First-principles data

Task: estimate the r2SCAN+rVV10 result for an unsupported 6-cation-layer Hf$_{0.5}$Zr$_{0.5}$O$_{2}$ (110) slab cleaved from the tetragonal P42/nmc phase (orientation given in the axes of a 3.6 × 3.6 × 5.2 Å cell, Hf planes alternating with Zr planes, 1 HF per surface, in-plane cell area 26 Å²) (remark: not checked against measurements; it may have no barrier to the lower form; only metastable).
Answer: σ$_{surf}$ along the 5.06 Å cell vector (tension-positive convention) 1.93 N/m, surface stress σ$_{s}$ perpendicular to the 5.06 Å cell vector (negative if compressive) 3.77 N/m and absolute shear surface stress along the 5.06 Å lattice vector 0.00 N/m

Q: What does r2SCAN+rVV10 give for a free-standing (100) film of 6 cation layers cut from polar orthorhombic (Pca21) ZrO2 (polar axis c, with 1 HF taken up on each face per 26 Å² cell) (remark: not checked against measurements)?
A: The σ$_{surf}$ along the 5.06 Å cell vector (tension-positive convention) is 0.05 N/m, the surface stress σ$_{s}$ perpendicular to the 5.06 Å cell vector (negative if compressive) is -0.04 N/m and the absolute shear surface stress along the 5.06 Å lattice vector is 1.93 N/m.